| Crystal | Symmetry | Functional | Result |
|---|---|---|---|
| tetragonal Hf5Si3 | I4/mcm, no. 140 | DFT-r2SCAN | Hf 5d orbital occupancy per atom 3.2; hafnium 5d band centre (filled states only, Fermi level at zero) -1.89 eV; Si 3p orbital occupancy per atom 3.0; silicon 3p band centre (filled states only, Fermi level at zero) -3.11 eV |
| monoclinic La8PdSn2 | C2/m, no. 12 | DFT-r2SCAN | La 5d orbital occupancy per atom 2.2; lanthanum 5d band centre (filled states only, Fermi level at zero) -1.31 eV; La 4f orbital occupancy per atom 0.1; lanthanum 4f band centre (filled states only, Fermi level at zero) -1.11 eV; Pd 4d orbital occupancy per atom 9.2; palladium 4d band centre (filled states only, Fermi level at zero) -3.53 eV |
| hexagonal Ba5Sb3 | P63/mcm, no. 193 | r²SCAN+rVV10 | Ba 5p orbital occupancy per atom 6.0; normalized first moment of the occupied Ba 5p projected density of states about the VBM -14.20 eV; Sb 5s orbital occupancy per atom 1.8; normalized first moment of the occupied Sb 5s projected density of states about the VBM -8.49 eV; Sb 5p orbital occupancy per atom 4.9; normalized first moment of the occupied Sb 5p projected density of states about the VBM -1.71 eV |
| tetragonal Ca2GaGe4Zn3 | P-4m2, no. 115 | DFT-r2SCAN | Ge 4s orbital occupancy per atom 1.6; germanium 4s band centre (filled states only, Fermi level at zero) -8.83 eV; Ge 4p orbital occupancy per atom 3.6; germanium 4p band centre (filled states only, Fermi level at zero) -3.34 eV |
| CoSbS2 | R-3m | DFT-r2SCAN | Co 3d orbital occupancy per atom 7.7; cobalt 3d band centre (filled states only, Fermi level at zero) -2.35 eV; Sb 5s orbital occupancy per atom 1.9; antimony 5s band centre (filled states only, Fermi level at zero) -9.00 eV; Sb 5p orbital occupancy per atom 2.8; antimony 5p band centre (filled states only, Fermi level at zero) -3.58 eV |
| cubic BiKNa2 | Fm-3m, no. 225 | r²SCAN+rVV10 | K 3p orbital occupancy per atom 6.0; normalized first moment of the occupied K 3p projected density of states about the VBM -15.20 eV; Bi 6s orbital occupancy per atom 1.8; normalized first moment of the occupied Bi 6s projected density of states about the VBM -9.59 eV; Bi 6p orbital occupancy per atom 4.7; normalized first moment of the occupied Bi 6p projected density of states about the VBM -1.03 eV |
| BaY2GeN4 | Cmcm | DFT-r2SCAN | Ge 4p orbital occupancy per atom 1.2; normalized first moment of the occupied Ge 4p projected density of states about the VBM -3.82 eV; N 2p orbital occupancy per atom 4.3; normalized first moment of the occupied N 2p projected density of states about the VBM -1.77 eV |
| monoclinic CoLuScSi2 | C2/m, no. 12 | DFT-r2SCAN | Lu 5d orbital occupancy per atom 2.3; lutetium 5d band centre (filled states only, Fermi level at zero) -2.54 eV; Lu 4f orbital occupancy per atom 14; lutetium 4f band centre (filled states only, Fermi level at zero) -4.57 eV; Sc 3d orbital occupancy per atom 1.9; scandium 3d band centre (filled states only, Fermi level at zero) -2.21 eV |
| monoclinic AuFeSb4 | P21/c, no. 14 | DFT-r2SCAN | Sb 5p orbital occupancy per atom 3.4; antimony 5p band centre (filled states only, Fermi level at zero) -3.11 eV |
| orthorhombic AlIr6Sc5 | Immm, no. 71 | DFT-r2SCAN | Sc 3d orbital occupancy per atom 1.9; scandium 3d band centre (filled states only, Fermi level at zero) -3.20 eV; Ir 5d orbital occupancy per atom 8.1; iridium 5d band centre (filled states only, Fermi level at zero) -3.28 eV; Al 3p orbital occupancy per atom 2.3; aluminum 3p band centre (filled states only, Fermi level at zero) -4.26 eV |
| orthorhombic Cu2RbSe4Ta | Ama2, no. 40 | r²SCAN+rVV10 | Rb 4p orbital occupancy per atom 6.0; normalized first moment of the occupied Rb 4p projected density of states about the VBM -11.09 eV; Cu 3d orbital occupancy per atom 9.7; normalized first moment of the occupied Cu 3d projected density of states about the VBM -2.20 eV; Ta 5d orbital occupancy per atom 3.9; Se 4p orbital occupancy per atom 4.7 |
| orthorhombic CdSbTl | Pnma, no. 62 | r²SCAN+rVV10 | Cd 4d orbital occupancy per atom 10; cadmium 4d band centre (filled states only, Fermi level at zero) -9.22 eV; Tl 6s orbital occupancy per atom 1.9; thallium 6s band centre (filled states only, Fermi level at zero) -5.58 eV; Tl 6p orbital occupancy per atom 1.4; Sb 5s orbital occupancy per atom 1.7 |